Task: estimate the r2SCAN+rVV10 with HSE06 band edges result for hexagonal Ti(10-10) deposited on tetragonal BaZrN₂(001) (remark: this method failed a lab check: a barrier's change between two metals on one substrate).
Answer: n-SBH -0.0159 eV and p-SBH 2.00 eV

Q: What does r2SCAN+rVV10 give for a bct In(001)/cubic Mg₃NF₃(100) junction?
A: The shortest interfacial contact distance is 2.47 Å and the dipole potential step across the interface is 1.45 eV.